Simulation summary

r2SCAN+U+rVV10 gives the (010) surface of Ni(N2H5)2(SO4)2 (P-1) (ending in H over O, from the bulk band edges) a CBM depth below vacuum of 2.33 eV.

r2SCAN meta-GGA gives the (10-11) Sr3(BO3)As surface (No. 194) (top layer a half layer of As, then Sr) an occupied surface-state energy referenced to the valence band top of 0.62 eV, a depth of empty surface states below the conduction band minimum of 1.24 eV and a scalar surface stress ½ Tr f (positive if tensile) of 0.2 N/m.

HSE06 hybrid DFT gives a Li antisite on the Be site in LiBeN (No. 14) a (1+/0) defect level above the top of the valence band of 0.37 eV, a (1+/0) defect level below the bottom of the conduction band of 3.53 eV, a (0/1-) defect level above the top of the valence band of 0.91 eV and a (0/1-) defect level below the bottom of the conduction band of 2.99 eV.

r2SCAN+rVV10 gives Ba(SH)2 (P-3m1) a mean atomic volume of 24.6 Å3/atom.

r2SCAN meta-GGA gives a neutral vacant B site in Sc3Rh5B2 (No. 127) (in the boron-rich limit) an unrelaxed formation energy E_f of 1.85 eV and a change in net magnetic moment of 0.0 Bohr magnetons.

r2SCAN meta-GGA gives the (001) surface of Fe5Ni7 (C2/m) (ending in Fe2Ni over FeNi2) a work function of 4.61 eV.

r2SCAN+rVV10 gives the (011) C5H4N2O5Pb surface (No. 14) (top layer HO, then CN (out of C2H5ON2), CH5ON (out of C2H5ON2) and C) an outward relaxation of surface H atoms relative to the slab center of -0.29 Å and an outward relaxation of surface O atoms relative to the slab center of -0.54 Å.

r2SCAN meta-GGA gives a random substitutional alloy of La2Bi0.267Te0.733O2 (No. 139) a formation energy per atom of -3.19 eV atom⁻¹.